First-principles data

compound & symmetry & case & measured & theory & result \\
\hline
NiTaO4 & I41md & - & - & r²SCAN+U shifted to the HSE06 gap & calculated absorption edge offset above E$_g$ 0.07 eV; E$_{onset}$ (direct absorption, α = 10/μm) 2.20 eV; 589 nm absorption coefficient due to k-conserving transitions 0.088 per μm; ideal solar cell efficiency for a 0.5 μm thick absorber with direct absorption only 19.3 % \\
MgCaSr$_4$ & #123 & - & - & r2SCAN meta-GGA & minimum strontium–magnesium bond distance d$_{min}$ 3.63 Å; minimum strontium–calcium bond distance d$_{min}$ 4.11 Å \\
AuNb$_3$Ta$_4$ & #47 & - & - & r2SCAN meta-GGA & avg. Bader vol. (Ta) 17.5 Å³; avg. Bader vol. (Nb) 16.8 Å³; avg. Bader vol. (Au) 22.0 Å³ \\
Sn$_3$PS$_4$Cl$_3$ & #146 & - & - & r²SCAN+rVV10 & m$_e$* 0.85 m0 \\
LiPO$_3$ & #14 & - & LiPO3 (monoclinic, P2/c): formation enthalpy -1254.8 kJ/mol, or -2.601 eV/atom (298 K) & r2SCAN meta-GGA & enthalpy of formation -2.5 eV atom⁻¹ \\
YIrAl4Ge2 & R-3m & - & - & r2SCAN meta-GGA & average partial charge on yttrium by Bader partitioning 1.71 e; average partial charge on iridium by Bader partitioning -4.56 e; average partial charge on aluminum by Bader partitioning 1.90 e; average partial charge on germanium by Bader partitioning -2.38 e \\
HfTi2Ga2 & P4/mbm & - & - & r2SCAN meta-GGA & n(Hf 5d) per atom summed over filled states 3.0; occupied Hf 5d band center relative to the Fermi level -1.48 eV; n(Ti 3d) per atom summed over filled states 2.9; occupied Ti 3d band center relative to the Fermi level -1.25 eV; n(Ga 4s) per atom summed over filled states 1.1; occupied Ga 4s band center relative to the Fermi level -6.76 eV \\
Sn$_3$AgZr$_5$ & #193 & - & - & r2SCAN meta-GGA & silver electric field gradient (V$_{zz}$) -2.41 ×10²¹ V/m²; η of the EFG at Ag 0.00; tin electric field gradient (V$_{zz}$) 5.51 ×10²¹ V/m²; η of the EFG at Sn 0.78 \\
GaCu$_2$Pt$_5$Y$_2$ & #127 & - & - & r2SCAN meta-GGA & real permittivity ε′ at 633 nm -1.9; optical dielectric constant (imaginary part, 633 nm) 24 \\
NH$_4$CaCl$_3$ & #26 & - & - & r2SCAN meta-GGA & effective mass of holes in the c direction 1.3 m0; effective mass of holes in the a direction 35 m0; effective mass of holes in the b direction 39 m0 \\
Cd$_3$O$_2$S & #9 & - & - & r2SCAN meta-GGA & K/μ 5.49; compressional wave velocity 4.30 km s⁻¹; transverse speed of sound 1.64 km s⁻¹; Debye sound velocity v$_D$ 1.87 km s⁻¹; T$_{Debye}$ 209 K; theoretical minimum κ$_L$ 0.60 W/(m K) \\
Sr2MnScO6 & Fm-3m & - & - & r²SCAN+U & modulus of elasticity in shear 95.2 GPa; Young's modulus E 239 GPa; ν 0.26; theoretical density 5.04 g/cm³; hydrostatic bulk modulus 163 GPa; A$_U$ 0.20 \\
RuNiKBr$_6$ & #149 & - & - & HSE06 hybrid DFT & calculated bandgap 1.9 eV \\
RhCr$_2$TlO$_8$ & #164 & - & - & r2SCAN meta-GGA & enthalpy of formation -1.5 eV atom⁻¹ \\
NiLiNa$_3$SeO$_6$ & #5 & - & - & r²SCAN+U & valence band edge splitting ΔE$_v$ between spin channels 0.44 eV; conduction band edge splitting ΔE$_c$ between spin channels 0.08 eV \\
EuK$_3$Si$_2$O$_7$ & #194 & 151Eu Mössbauer spectrum & - & r2SCAN meta-GGA & Eu IS vs. EuF$_3$ 2.3 mm/s \\